Computed values

[HISS+SOC] Ca2Ni3Sn in R-3m: calculated band gap = 0.00 eV
[DFT-HSE06] AgBi3O6 in P2/m (remark: doubtful): hole mass (harmonic mean over directions) = 3.688 m_e